Simulation summary

r2SCAN on HSE06 geometries run on BN [F-43m], C on B's site next to a vacancy of B, charge +1, spin 3/2, about Cs symmetry, nucleus: B with 4 N at 1.53 to 1.58 Å, 1.53 Å from the atom with the most spin, mean of 4 alike (remark: in a test radical the isotropic part was over 25% off the all-electron value) finished: isotropic hyperfine parameter a for ¹¹B = -7.41 MHz, ¹¹B anisotropic hyperfine constant b (A∥ = a + 2b) = 1.02 MHz